DFT results

Q: What does PBEsol give for TiTaMo2Si8 (C222)?
A: The D(E) averaged from about 0.4 eV below to about 0.4 eV above EF is 0.395 states/eV per atom.

Task: estimate the r2SCAN+rVV10 result for an isolated sheet of SnBiSbTe4 (R3m) (2-layer-thick film).
Answer: CBM effective mass 0.16 mₑ

Q: What does MACE-MPA-0 (machine-learned potential) give for a neutral Al vacancy in B2 CoAl (Pm-3m) (32-atom cell, Al-rich)?
A: The E_form is 3.26 eV.

Task: estimate the PET-OMat-S+D3(BJ) (machine-learned potential) result for Ge substituting for Sb in BiSbSe3 (R3m) (1 in 7).
Answer: substitutional energy 0.15 eV

Q: What does PBEsol give for the NbMo(100) surface (Cmmm) (9.6 Å thin film)?
A: The D(E) averaged from about 0.2 eV below to about 0.2 eV above EF is 1.268 states/eV per atom.

Q: What does PBE give for a neutral missing nitrogen atom (v_N) (site 7 of 8) in SnGeSi4N8 (Pm) (simulation box of 28 atoms) (remark: doubtful: the moment doesn't fit the electron count, so bands are partly filled on this k-mesh)?
A: The total magnetization of the cell is 0.621 Bohr magnetons and the highest spin moment of any atom is 0.120 Bohr magnetons.

Task: estimate the PBEsol result for the (110) surface of rock-salt LaSb (Fm-3m) (11.4 Å film).
Answer: workfunction 3.59 eV

Task: estimate the PBE0@PBE result for the (010) surface of sinoite (disilicon dinitride oxide) (8.3 Å thin film).
Answer: computed band gap Eg 5.11 eV

Task: estimate the PBEsol result for B3 titanium carbide.
Answer: cell length a 4.684 Å

Task: estimate the r2SCAN result for NaYBi (I4/mmm).
Answer: D(E) averaged from about 0.4 eV below to about 0.4 eV above EF 0.437 states/eV per atom

Q: What does PBEsol give for the bcc vanadium(110) surface (6.3 Å thin film)?
A: The workfunction is 4.92 eV.
In experiments on V (Im-3m), the work function is 4.1 eV.

Task: estimate the PBEsol result for the MgCdSSe(11-20) surface (P3m1) (4.2 Å thin film).
Answer: surface formation energy 0.39 J m-2

Task: estimate the PBEsol result for NaGaSiGeO6 (C2).
Answer: CBM effective mass 0.38 mₑ

Q: What does PBE give for the β-silicon nitride(0001) surface (P63/m) (7.3 Å thin film) (remark: doubtful: it includes the strain energy of another functional's geometry)?
A: The surface formation energy is 2.68 J m-2.
In the lab, Si3N4 (phase not stated) shows a mean surface energy of 1.8 J/m² (clean powder).

Task: estimate the r2SCAN result for TaNb2N3 (P21/m).
Answer: D(E) averaged from about 0.4 eV below to about 0.4 eV above EF 0.390 states/eV per atom

Task: estimate the revPBE result for the Na2MnCl4(010) surface (Pbam) (12.0 Å thin film).
Answer: highest spin moment of any atom 4.658 Bohr magnetons

Q: What does PET-MAD-S 1.6 (machine-learned potential) give for the Ta2NbTe6(010) surface (C2/m) (7.2 Å thin film)?
A: The surface formation energy is 0.47 J m-2.

Q: What does PBE+D3(BJ) give for antimony at the tin position (Sb_Sn) (site 2 of 2) in HfTiSn2S8 (P1) (substitution level 1/4)?
A: The cell length a is 3.575 Å, the b-axis length is 6.302 Å, the unit-cell parameter c is 12.08 Å, the doped-site bond distance d_avg, averaged over the 6 nearest neighbours is 2.579 Å and the change in cell volume per atom is 0.510 %.

Task: estimate the PET-OMat-S (machine-learned potential) result for the AuCuSn2(11-20) surface (P-3m1) (6.5 Å thin film).
Answer: surface formation energy 0.68 J m-2

Task: estimate the PBEsol result for the (110) surface of MnNi2Al (Fm-3m) (6.1 Å film).
Answer: magnetic moment 1.01 μB/atom

Q: What does PBEsol give for Na2Ag4S3 (C2/m)?
A: The E_f is -0.42 eV per atom.

Task: estimate the r2SCAN result for the Ni6Ge2P(10-10) surface (P-62m) (21.2 Å thin film) (remark: doubtful: it includes the strain energy of another functional's geometry).
Answer: surface formation energy 1.75 J m-2

Task: estimate the HSE06@PBE result for the (110) surface of Cs2HgO2 (I4/mmm) (9.6 Å film).
Answer: computed lowest direct band-gap energy E_dir 3.563 eV

Task: estimate the r2SCAN result for indium at the tin position (In_Sn) (next to 4 Ge) in Sn2GeSi (P3m1) (substitution level 1/16).
Answer: D(E) averaged from about 0.4 eV below to about 0.4 eV above EF 0.113 states/eV per atom

Q: What does RPBE give for Ta2O5 (tantalum pentoxide) (Cmmm) (remark: doubtful: it includes the strain energy of another functional's geometry)?
A: The E_f is -2.69 eV per atom.
In experiments on Ta2O5 (phase not stated), the formation enthalpy is -2090.9 kJ/mol, or -3.0958 eV/atom (298 K).

Task: estimate the r2SCAN result for boron at the nitrogen position (B_N) in HfNbCN (R3m) (substitution level 1/7).
Answer: D(E) averaged from about 0.4 eV below to about 0.4 eV above EF 0.294 states/eV per atom

Task: estimate the r2SCAN result for neutral nickel on the aluminum site (Ni_Al) in NiAl (nickel monoaluminide) (R-3m) (32-site supercell, μ_Ni at the Ni-rich limit).
Answer: E_form -0.35 eV

Q: What does r2SCAN give for Si substituting for Ga in GaAlP2 (P-4m2) (1 in 8) (remark: doubtful)?
A: The substitutional energy is 1.66 eV.

Task: estimate the LAK result for boron at the carbon position (B_C) (site 3 of 3) in ZrTa5C6 (P-3m1) (B doping level: 16.7%).
Answer: D(E) averaged from about 0.4 eV below to about 0.4 eV above EF 0.290 states/eV per atom

Q: What does PBE give for the MgZnHgTe3(100) surface (Imm2) (4.5 Å thin film)?
A: The E_vac − E_VBM is 5.20 eV.

Task: estimate the PBE result for KRb3NiHgO4 (Amm2).
Answer: E_f -1.10 eV per atom

Task: estimate the HSEsol result for an isolated sheet of β-zirconium nitride chloride (2-layer-thick film).
Answer: conduction band minimum below the vacuum level 4.51 eV